DD-RSH-CAM predicts that the Ir_Al defect in ordered AlSb0.5As0.5 (P-4m2, no. 115) (ordered alloy) has a no-phonon line energy for electron trapping by the defect in charge state +1 of 1.13 eV, a dFC (electron capture, initial charge state +1) of 0.18 eV, a mean phonon energy ħω for electron capture at q = +1 of 25 meV, a lower limit of the Huang-Rhys parameter for electron capture at q = +1 of 7.2, a classical NMP barrier (e⁻ capture, initial charge state +1) of 1.22 eV and a photoluminescence peak energy for radiative recombination of a conduction-band electron with the defect in charge state +1 of 0.95 eV. r²SCAN with HSE06 band edges gives Ru on Al's site in InAl3As4 (P-43m) (an ordered alloy) a no-phonon line energy for electron trapping by the defect in charge state +1 of 1.32 eV, a dFC (electron capture, initial charge state +1) of 0.16 eV, a mean phonon energy ħω for electron capture at q = +1 of 28 meV, a lower limit of the Huang-Rhys parameter for electron capture at q = +1 of 5.8, a classical NMP barrier (e⁻ capture, initial charge state +1) of 2.04 eV and an emission FWHM at 300 K for electron capture in charge state +1 of 0.23 eV. HSE predicts that the Ge_P defect in ordered Ga0.75Al0.25P (P-43m, no. 215) (ordered alloy) (remark: not checked against measurements) has a no-phonon line energy for electron trapping by the defect in charge state 0 of 1.81 eV, a dFC (electron capture, initial charge state 0) of 0.33 eV, a mean phonon energy ħω for electron capture at q = 0 of 37 meV, a lower limit of the Huang-Rhys parameter for electron capture at q = 0 of 9.0, a classical NMP barrier (e⁻ capture, initial charge state 0) of 1.62 eV and a photoluminescence peak energy for radiative recombination of a conduction-band electron with the defect in charge state 0 of 1.47 eV. HSE gives interstitial Ni in rhombohedral BaTiO3 (R3m) (remark: a lower state may be missing; this method missed its lab check on levels) a 0–0 transition energy for hole capture starting from charge state +1 of 2.82 eV, a relaxation energy E_rel (hole capture, initial charge +1) of 1.50 eV, a mean phonon energy Eph for capture of a hole by the +1 charge state of 62 meV, a lower bound on the HR factor for hole capture at charge +1 of 24.1, a ΔEb (classical, nonradiative hole capture, q = +1) of 0.29 eV and a luminescence band maximum for radiative capture of a hole by the defect with charge +1 of 1.31 eV. r²SCAN+rVV10 with HSE06 band edges predicts that the Ta_Cd defect in ordered Mg0.75Cd0.25Te (P-43m, no. 215) (ordered alloy) has a no-phonon line energy for electron trapping by the defect in charge state +2 of 2.07 eV, a dFC (electron capture, initial charge state +2) of 0.27 eV, a mean phonon energy ħω for electron capture at q = +2 of 26 meV, a lower limit of the Huang-Rhys parameter for electron capture at q = +2 of 10.6, a classical NMP barrier (e⁻ capture, initial charge state +2) of 2.93 eV and an emission FWHM at 300 K for electron capture in charge state +2 of 0.29 eV. DD-RSH-CAM gives the As_Mg defect in ordered Mg0.25Zn0.75Se (P-43m, no. 215) (ordered alloy) a 0–0 transition energy for hole capture starting from charge state 0 of 2.25 eV, a relaxation energy E_rel (hole capture, initial charge 0) of 0.99 eV, a mean phonon energy Eph for capture of a hole by the 0 charge state of 15 meV, a lower bound on the HR factor for hole capture at charge 0 of 64.9, a ΔEb (classical, nonradiative hole capture, q = 0) of 0.41 eV and a luminescence band maximum for radiative capture of a hole by the defect with charge 0 of 1.27 eV. HSE predicts that a vanadium-on-Sc substitution in ordered Sc0.125Al0.875N (Cm, no. 8) (ordered alloy) (remark: this method missed its lab check on levels) has a no-phonon line energy for electron trapping by the defect in charge state +1 of 2.76 eV, a dFC (electron capture, initial charge state +1) of 0.80 eV, a mean phonon energy ħω for electron capture at q = +1 of 95 meV, a lower limit of the Huang-Rhys parameter for electron capture at q = +1 of 8.4, a classical NMP barrier (e⁻ capture, initial charge state +1) of 1.20 eV and a photoluminescence peak energy for radiative recombination of a conduction-band electron with the defect in charge state +1 of 1.96 eV. HSE gives the Si_i defect in cubic scandium oxide (Ia-3, no. 206) (remark: a lower state may be missing; a charge may not be stable; this method missed its lab check on levels) a 0–0 transition energy for hole capture starting from charge state +1 of 4.56 eV, a relaxation energy E_rel (hole capture, initial charge +1) of 0.89 eV, a mean phonon energy Eph for capture of a hole by the +1 charge state of 69 meV, a lower bound on the HR factor for hole capture at charge +1 of 12.9, a ΔEb (classical, nonradiative hole capture, q = +1) of 3.78 eV and a luminescence band maximum for radiative capture of a hole by the defect with charge +1 of 3.67 eV. DD-RSH-CAM gives the Na_Ga defect in indium gallium zinc oxide (ZnInGaO4) (R3m, no. 160) a no-phonon line energy for electron trapping by the defect in charge state 0 of 2.68 eV, a dFC (electron capture, initial charge state 0) of 1.15 eV, a mean phonon energy ħω for electron capture at q = 0 of 49 meV, a lower limit of the Huang-Rhys parameter for electron capture at q = 0 of 23.7, a classical NMP barrier (e⁻ capture, initial charge state 0) of 0.51 eV and a photoluminescence peak energy for radiative recombination of a conduction-band electron with the defect in charge state 0 of 1.53 eV. HSE predicts that the Rh_Zn defect in ordered Mg0.5Zn0.5Se (P-4m2, no. 115) (ordered alloy) has a 0–0 transition energy for hole capture starting from charge state -1 of 2.17 eV, a relaxation energy E_rel (hole capture, initial charge -1) of 0.45 eV, a mean phonon energy Eph for capture of a hole by the -1 charge state of 22 meV, a lower bound on the HR factor for hole capture at charge -1 of 20.9, a ΔEb (classical, nonradiative hole capture, q = -1) of 1.63 eV and a luminescence band maximum for radiative capture of a hole by the defect with charge -1 of 1.72 eV. r²SCAN with HSE06 band edges gives the Sn_S defect in ordered ZnSe0.25S0.75 (P-43m, no. 215) (ordered alloy) a no-phonon line energy for electron trapping by the defect in charge state +1 of 1.77 eV, a dFC (electron capture, initial charge state +1) of 0.46 eV, a mean phonon energy ħω for electron capture at q = +1 of 21 meV, a lower limit of the Huang-Rhys parameter for electron capture at q = +1 of 22.0, a classical NMP barrier (e⁻ capture, initial charge state +1) of 0.93 eV and an emission FWHM at 300 K for electron capture in charge state +1 of 0.37 eV. r²SCAN with HSE06 band edges + a polaron self-interaction correction predicts that the Y_Al defect in magnesium aluminate spinel has a no-phonon line energy for electron trapping by the defect in charge state +1 of 6.35 eV, a dFC (electron capture, initial charge state +1) of 1.24 eV, a mean phonon energy ħω for electron capture at q = +1 of 74 meV, a lower limit of the Huang-Rhys parameter for electron capture at q = +1 of 16.8, a classical NMP barrier (e⁻ capture, initial charge state +1) of 5.27 eV and an emission FWHM at 300 K for electron capture in charge state +1 of 0.75 eV. r²SCAN+rVV10 with HSE06 band edges gives the Bi_In defect in ordered In0.75Al0.25As (P-43m, no. 215) (ordered alloy) a 0–0 transition energy for hole capture starting from charge state 0 of 0.68 eV, a relaxation energy E_rel (hole capture, initial charge 0) of 0.09 eV and a photoluminescence linewidth at 300 K for recombination of a valence-band hole with the defect in charge state 0 of 0.16 eV. r²SCAN+rVV10 with HSE06 band edges predicts that the Pd_As defect in monoclinic arsenic triselenide (4e position, CN = 3 (Se), average neighbour distance 2.42 Å) has a 0–0 transition energy for hole capture starting from charge state -1 of 1.06 eV, a relaxation energy E_rel (hole capture, initial charge -1) of 0.38 eV, a mean phonon energy Eph for capture of a hole by the -1 charge state of 15 meV, a lower bound on the HR factor for hole capture at charge -1 of 25.8, a ΔEb (classical, nonradiative hole capture, q = -1) of 0.30 eV and a photoluminescence linewidth at 300 K for recombination of a valence-band hole with the defect in charge state -1 of 0.34 eV. HSE predicts that the Cr_i defect in ordered Ga0.25Al0.75P (P-43m, no. 215) (ordered alloy) (remark: a lower state may be missing; a less sure level; a charge may not be stable; this method missed its lab check on levels) has a no-phonon line energy for electron trapping by the defect in charge state +2 of 2.15 eV, a dFC (electron capture, initial charge state +2) of 0.16 eV, a mean phonon energy ħω for electron capture at q = +2 of 48 meV, a lower limit of the Huang-Rhys parameter for electron capture at q = +2 of 3.4, a classical NMP barrier (e⁻ capture, initial charge state +2) of 6.01 eV and a photoluminescence peak energy for radiative recombination of a conduction-band electron with the defect in charge state +2 of 1.99 eV. r²SCAN with HSE06 band edges gives the Au_i defect in zircon-type hafnium silicate (remark: a lower state may be missing; the carriers may be the host's own) a 0–0 transition energy for hole capture starting from charge state -1 of 4.01 eV, a relaxation energy E_rel (hole capture, initial charge -1) of 1.66 eV, a mean phonon energy Eph for capture of a hole by the -1 charge state of 48 meV, a ΔEb (classical, nonradiative hole capture, q = -1) of 0.83 eV and a photoluminescence linewidth at 300 K for recombination of a valence-band hole with the defect in charge state -1 of 0.78 eV. HSE gives interstitial Fe in MgZn7Se8 (F-43m) (an ordered alloy) (remark: a lower state may be missing; this method missed its lab check on levels) a 0–0 transition energy for hole capture starting from charge state +1 of 1.29 eV, a relaxation energy E_rel (hole capture, initial charge +1) of 0.64 eV, a mean phonon energy Eph for capture of a hole by the +1 charge state of 21 meV, a lower bound on the HR factor for hole capture at charge +1 of 29.8, a ΔEb (classical, nonradiative hole capture, q = +1) of 0.17 eV and a luminescence band maximum for radiative capture of a hole by the defect with charge +1 of 0.65 eV. HSE gives Cr on Sb's site in rhombohedral Sb2Te3 (R-3m) (remark: an unsure finite-size correction; this method missed its lab check on levels) a no-phonon line energy for electron trapping by the defect in charge state 0 of 0.31 eV. HSE gives the Ce_Si defect in ordered Ge0.25Si0.75 (P-4m2, no. 115) (ordered alloy, Wyckoff position 2g with 2 Si and 2 Ge neighbors at an average distance of 2.38 Å) (remark: a charge may not be stable; this method missed its lab check on levels) a no-phonon line energy for electron trapping by the defect in charge state +1 of 0.48 eV. r²SCAN with HSE06 band edges predicts that the Co_Al defect in ordered In0.25Al0.75P (P-43m, no. 215) (ordered alloy) (remark: this method missed its lab check on levels) has a no-phonon line energy for electron trapping by the defect in charge state 0 of 1.66 eV, a dFC (electron capture, initial charge state 0) of 0.29 eV, a mean phonon energy ħω for electron capture at q = 0 of 37 meV, a lower limit of the Huang-Rhys parameter for electron capture at q = 0 of 7.8, a classical NMP barrier (e⁻ capture, initial charge state 0) of 1.65 eV and an emission FWHM at 300 K for electron capture in charge state 0 of 0.31 eV. HSE predicts that the Ce_Ga defect in zinc blende gallium phosphide (F-43m, no. 216) (remark: not checked against measurements) has a no-phonon line energy for electron trapping by the defect in charge state +1 of 1.97 eV, a dFC (electron capture, initial charge state +1) of 0.40 eV, a mean phonon energy ħω for electron capture at q = +1 of 23 meV, a classical NMP barrier (e⁻ capture, initial charge state +1) of 1.55 eV, a photoluminescence peak energy for radiative recombination of a conduction-band electron with the defect in charge state +1 of 1.57 eV and an emission FWHM at 300 K for electron capture in charge state +1 of 0.35 eV. HSE predicts that the Pt_i defect in luzonite-type Ga0.75Al0.25As (ordered alloy) (remark: a lower state may be missing; this method missed its lab check on levels) has a no-phonon line energy for electron trapping by the defect in charge state +1 of 1.44 eV, a dFC (electron capture, initial charge state +1) of 0.20 eV, a mean phonon energy ħω for electron capture at q = +1 of 23 meV, a lower limit of the Huang-Rhys parameter for electron capture at q = +1 of 8.4, a classical NMP barrier (e⁻ capture, initial charge state +1) of 1.98 eV and a photoluminescence peak energy for radiative recombination of a conduction-band electron with the defect in charge state +1 of 1.24 eV. r²SCAN with HSE06 band edges + a polaron self-interaction correction predicts that the K_Zr defect in ordered Hf0.5Zr0.5O2 (P-1, no. 2) (ordered alloy) (remark: a charge may not be stable) has a no-phonon line energy for electron trapping by the defect in charge state -2 of 3.56 eV, a dFC (electron capture, initial charge state -2) of 1.34 eV, a mean phonon energy ħω for electron capture at q = -2 of 63 meV, a lower limit of the Huang-Rhys parameter for electron capture at q = -2 of 21.2, a classical NMP barrier (e⁻ capture, initial charge state -2) of 0.92 eV and an emission FWHM at 300 K for electron capture in charge state -2 of 0.75 eV. HSE gives the Sn_As defect in ordered AlSb0.75As0.25 (P-43m, no. 215) (ordered alloy) (remark: not checked against measurements) a no-phonon line energy for electron trapping by the defect in charge state 0 of 1.14 eV. HSE predicts that the Li_Ge defect in rutile germanium dioxide has a no-phonon line energy for electron trapping by the defect in charge state -2 of 2.35 eV, a dFC (electron capture, initial charge state -2) of 1.43 eV, a mean phonon energy ħω for electron capture at q = -2 of 62 meV, a lower limit of the Huang-Rhys parameter for electron capture at q = -2 of 23.2, a classical NMP barrier (e⁻ capture, initial charge state -2) of 0.15 eV and a photoluminescence peak energy for radiative recombination of a conduction-band electron with the defect in charge state -2 of 0.92 eV. DD-RSH-CAM predicts that the Ir_Ga defect in ordered Ga0.125Al0.875N (Cm, no. 8) (ordered alloy) has a no-phonon line energy for electron trapping by the defect in charge state +1 of 3.33 eV, a dFC (electron capture, initial charge state +1) of 0.75 eV, a mean phonon energy ħω for electron capture at q = +1 of 90 meV, a lower limit of the Huang-Rhys parameter for electron capture at q = +1 of 8.4, a classical NMP barrier (e⁻ capture, initial charge state +1) of 2.20 eV and a photoluminescence peak energy for radiative recombination of a conduction-band electron with the defect in charge state +1 of 2.57 eV. r²SCAN+rVV10 with HSE06 band edges gives the Mg_i defect in ordered GeSe0.25S0.75 (P-1, no. 2) (ordered alloy) (remark: a lower state may be missing) a 0–0 transition energy for hole capture starting from charge state +1 of 1.06 eV and a relaxation energy E_rel (hole capture, initial charge +1) of 0.66 eV. r²SCAN with HSE06 band edges gives interstitial F in ZrSiO4 (I41/amd) (remark: a lower state may be missing) a no-phonon line energy for electron trapping by the defect in charge state 0 of 4.71 eV, a dFC (electron capture, initial charge state 0) of 1.98 eV, a mean phonon energy ħω for electron capture at q = 0 of 69 meV, a lower limit of the Huang-Rhys parameter for electron capture at q = 0 of 28.7, a classical NMP barrier (e⁻ capture, initial charge state 0) of 0.94 eV and an emission FWHM at 300 K for electron capture in charge state 0 of 0.93 eV. DD-RSH-CAM gives the Bi_Se defect in zinc blende ZnSe (F-43m, no. 216) (remark: this method missed its lab check on levels) a 0–0 transition energy for hole capture starting from charge state -1 of 1.60 eV, a relaxation energy E_rel (hole capture, initial charge -1) of 0.38 eV, a mean phonon energy Eph for capture of a hole by the -1 charge state of 23 meV, a lower bound on the HR factor for hole capture at charge -1 of 16.6, a ΔEb (classical, nonradiative hole capture, q = -1) of 0.96 eV and a luminescence band maximum for radiative capture of a hole by the defect with charge -1 of 1.21 eV. HSE predicts that the Rh_Pb defect in ordered PbZr0.5Ti0.5O3 (R3m, no. 160) (3a site, CN = 9 (O), d_avg = 2.77 Å) has a no-phonon line energy for electron trapping by the defect in charge state 0 of 2.05 eV, a dFC (electron capture, initial charge state 0) of 0.68 eV, a mean phonon energy ħω for electron capture at q = 0 of 48 meV, a classical NMP barrier (e⁻ capture, initial charge state 0) of 0.70 eV, a photoluminescence peak energy for radiative recombination of a conduction-band electron with the defect in charge state 0 of 1.37 eV and an emission FWHM at 300 K for electron capture in charge state 0 of 0.50 eV. HSE gives Si on Se's site in Ge4Se3S (P-1) (an ordered alloy, on the 2i site with 3 Ge neighbours at a mean 2.57 Å) (remark: a charge may not be stable) a no-phonon line energy for electron trapping by the defect in charge state -1 of 0.87 eV, a dFC (electron capture, initial charge state -1) of 0.60 eV, a mean phonon energy ħω for electron capture at q = -1 of 11 meV, a lower limit of the Huang-Rhys parameter for electron capture at q = -1 of 52.0 and a classical NMP barrier (e⁻ capture, initial charge state -1) of 0.03 eV. DD-RSH-CAM gives the Ti_Ge defect in diamond-cubic germanium (remark: an unsure finite-size correction; this method missed its lab check on levels) a no-phonon line energy for electron trapping by the defect in charge state 0 of 0.44 eV, a dFC (electron capture, initial charge state 0) of 0.05 eV, a photoluminescence peak energy for radiative recombination of a conduction-band electron with the defect in charge state 0 of 0.38 eV and an emission FWHM at 300 K for electron capture in charge state 0 of 0.12 eV.